the gas-phase reaction Co(EtCp)2 → Co + [CH3][CH2][C]1[CH][CH][CH][CH]1[CH]1[CH][CH][CH][C]1[CH2][CH3] was studied in PBE0-D3(BJ) (remark: not checked against measurements; a ground state's spin is unsure), where its reaction enthalpy at 298 K equals 391.2 kJ/mol and its reaction entropy at 298 K and 1 bar equals 156 J/(mol K).
Within CCSD(T)//PBE0-D3(BJ), the gas-phase reaction In(OiPr)3 + NH3 → In(NH2)(OiPr)2 + iPrOH (remark: not checked against measurements) is found to have a reaction enthalpy at 298 K of 27.2 kJ/mol.